Simulation summary

| Compound | Symmetry | System | Functional | Remark | Result |
|---|---|---|---|---|---|
| solid Mo(C12H10N3)2(NtBu)2 (C12H10N3 has SMILES c1ccc(N=N[N-]c2ccccc2)cc1) | - | molecular crystal, space group P21/c, 4 formula units per primitive cell | rev-vdW-DF2 | - | D_calc 1.338 g/cc; lattice parameter along the unique axis 10.474 Å |
| cubic molybdenum | No. 229 | random distribution of Ti on the Mo sublattice, 25.0 per 100 lattice sites | DFT (PBEsol) | - | D_calc 9.14 g/cc; relative volume difference from the pristine crystal with the same number of sites (uncertain by 0.5 percentage points or more) 0.2 % |
| solid Fe(C7H5Cl2)(C5H5) (C7H5Cl2 has SMILES ClC(Cl)=C[c-]1cccc1) | - | molecular crystal, space group P21/c, 4 formula units per primitive cell | rev-vdW-DF2 | - | D_calc 1.736 g/cc; lattice parameter along the unique axis 7.393 Å; lowest optic mode frequency at the Brillouin-zone centre 27 cm⁻¹ |
| solid Co(phen)(acac)2 | - | molecular crystal, space group Pbcn, 4 formula units per primitive cell | rev-vdW-DF2 | - | D_calc 1.487 g/cc; minimum lattice parameter, min(a, b, c) 10.204 Å; second-largest lattice constant 12.377 Å; length of the longest crystallographic axis 15.464 Å |
| t-ZrO2 (P42/nmc) co-doped on the anion sublattice with 3.12% N and 3.12% Cl | - | stress-free, Zr32O60N2Cl2 cell | r2SCAN+rVV10 | the tetragonal cell is distorted, and is tetragonal only on average | density (ρ) 5.939 g/cc; effective polar-mode frequency 141 cm⁻¹ |
| solid Nb(hmds)(CH2tBu)2(C3H9NSi) (CH2tBu has SMILES CC(C)(C)[CH2-], C3H9NSi has SMILES C[Si](C)(C)[N-2]) | - | molecular crystal, space group P-1, 4 formula units per primitive cell, hypothetical packing copied from the Ta analogue | rev-vdW-DF2 | - | D_calc 1.172 g/cc |